Computed values

Within LAK on r²SCAN geometries, an O atom (bonded to 2 In and 1 Zn; 3.01 Å from the defect) at an O vacancy (charge 0; the missing O was bonded to 3 In; nearest metals In at 1.9 Å, In at 1.9 Å, In at 2.5 Å, In at 3.0 Å and Ga at 3.4 Å) in amorphous indium gallium zinc oxide with an atomic ratio of In:Ga:Zn = 3:2:1 (remark: such values missed their lab check; a learned potential made the glass) is found to have a quadrupole coupling C_Q of ¹⁷O of 4.00 MHz.